Calculated properties

According to r²SCAN+rVV10, the reaction N-H* + WCl5 → N-WCl4* + HCl on a-Si3N4 with 4.3 NH2/nm² and 4.3 NH/nm² (slab cell with a surface area of 1.16 nm²) (remark: its edge-sharing tetrahedra may be unusually reactive; one patch of a glass that a learned potential made; other bonds change too; the slab has a lower form) has a bond distance of the new W-N bond in the final state of 1.73 Å.